{"formula": "NaBaBiWO6", "sg": "P21/m", "xc": "DFT-r2SCAN", "formation energy [eV per atom]": -2.27}